Q: What does DFT-PBEsol give for the Hg_Al defect (site 6 of 6) in Al₆Ga₂N₇P [P3m1] (1 in 18)?
A: The substitution energy E_sub is 3.92 eV.

Q: What does PBEsol+DMFT give for a (0001) slab of intermetallic Co₃PtNi₃ [P6₃/m] (6.1 Å film)?
A: The maximum dynamically screened moment of a d shell in the paramagnetic state is 1.551 μB, the largest instantaneous d-shell magnetic moment is 1.865 μB and the quasi-particle mass in units of the bare band mass is 3.961.

Task: estimate the DFT-r2SCAN result for a (100) slab of intermetallic Ti₂NiZn₅ [I4/mmm] (5.7 Å film).
Answer: WF 4.27 eV

Task: estimate the r²SCAN+rVV10 result for a (100) slab of magnesium nickel silicide (MgNiSi) [P4/nmm] (9.6 Å film).
Answer: surface energy γ 1.51 J m⁻²

Q: What does DFT-r2SCAN give for a (112̄0) slab of intermetallic Fe₂Co₂PtNi [P3̄m1] (8.1 Å film)?
A: The surface energy γ is 2.30 J m⁻².

Q: What does DFT-HSE06 give for intermetallic MnFe₃PtNi₃ [Imm2] (remark: doubtful: it includes the strain energy of another functional's geometry)?
A: The formation enthalpy is -0.30 eV atom⁻¹.

Task: estimate the DFT (LDA) result for VOBr₂ [Immm].
Answer: computed band gap 0.00 eV

Task: estimate the DFT-r2SCAN result for Sn substituting for Al in InGaAl2N4 [I-42m] (1 in 8).
Answer: a-axis length 4.617 Å, lattice constant c 9.147 Å, average of the 4 shortest interatomic distances from the doping site 2.099 Å and per-atom volume change ΔV/V0 3.320 %

Q: What does DFT-r2SCAN give for strontium rhodium gold nitride (Sr₂RhAuN) [P4/mmm]?
A: The a-axis length is 5.375 Å and the lattice constant c is 3.788 Å.

Q: What does DFT-r2SCAN give for a neutral Au-on-In antisite in SrAu4ZnIn [I-4m2] (28-atom cell)?
A: The electronic DOS in a window of about ±0.4 eV centered on the Fermi energy is 0.311 states/eV per atom.

Task: estimate the DD-PBE0 result for the neutral Va_Se defect in francium cadmium selenide (Fr₂CdSe₂) [Ibam] (30-atom cell).
Answer: computed widest gap in the density of states around EF 2.183 eV and computed energy of the lowest unoccupied state relative to the highest occupied state 2.183 eV

Task: estimate the DFT-r2SCAN result for a (001) slab of Cd₂SiO₄ [Fddd] (8.9 Å film).
Answer: E_vac − E_VBM 6.97 eV

Task: estimate the PET-OMat-S (machine-learned potential) result for a (112̄0) slab of intermetallic Co₃AgCu₃ [R3m] (6.4 Å film).
Answer: surface energy γ 1.58 J m⁻²

Task: estimate the DFT-r2SCAN result for the neutral Va_Ta defect in intermetallic TiTaCo₂ [P4/mmm] (32-atom cell).
Answer: electronic DOS in a window of about ±0.4 eV centered on the Fermi energy 0.926 states/eV per atom

Task: estimate the DFT-PBEsol result for a (001) slab of intermetallic V₃Cr₂ [I4/mmm] (14.5 Å film).
Answer: electronic DOS in a window of about ±0.2 eV centered on the Fermi energy 1.077 states/eV per atom

Q: What does DFT-HSE06 give for a (001) slab of potassium thallium vanadium selenide (K₂TlVSe₄) [I4̄2m] (7.6 Å film)?
A: The surface energy γ is 0.13 J m⁻².

Task: estimate the DFT-r2SCAN result for the neutral Va_O defect in strontium niobium oxide (SrNbO₃) [R3̄c] (40-atom cell).
Answer: mean outward NN displacement Δr around the defect -0.047 Å and greatest distance moved by any host atom 0.217 Å

Q: What does HISS give for UO₂F₂ [R3̄m]?
A: The computed band gap is 6.42 eV.

Task: estimate the DFT-PBEsol result for a (001) film of Sr3Au2Ge2 (about 14 Å thick (on the ordered crystal's own axes), with Ca for the outermost Sr).
Answer: electronic DOS in a window of about ±0.2 eV centered on the Fermi energy 0.842 states/eV per atom

Q: What does DFT-r2SCAN give for the Mg_In defect in intermetallic Sr₃Ag₉In₂ [C2/m] (1 in 4)?
A: The a-axis length is 14.98 Å, the lattice constant b is 9.719 Å, the lattice constant c is 4.737 Å, the average of the 8 shortest interatomic distances from the doping site is 2.968 Å and the per-atom volume change ΔV/V0 is -0.169 %.

Task: estimate the DFT-HSE06 result for the (100) surface of V10Mn [C2/m] (20.6 Å film).
Answer: WF 3.86 eV

Q: What does rev-vdW-DF2 give for a (100) slab of RuPS [P2₁/c] (10.7 Å film) (remark: doubtful: it includes the strain energy of another functional's geometry)?
A: The surface energy γ is 1.55 J m⁻².

Task: estimate the DFT (LDA) result for the Co_Sn defect in NaCl-type SnSe (6.25% Co) (remark: doubtful).
Answer: M_tot per cell 2.998 μB

Q: What does BEEF-vdW give for Ca3Ag2AuPSb2 [Amm2] (remark: doubtful: the cell and its end members may not have kept one structure)?
A: The excess enthalpy over a mechanical mixture of P6̄2m Ca₃Ag₃PSb₂ and P6̄2m Ca₃Au₃PSb₂ is -1.267 meV per atom.